Simulation summary

Formula  Symmetry  Method  Remark  Result
Pb8HfZr4Ti3O24  I4mm  r²SCANh  -  calculated energy gap 3.40 eV
La₃As₂Se  Immm  r2SCAN meta-GGA  99% if the elements aren't told apart  surface area fraction of the dominant form on the equilibrium crystal shape 65 %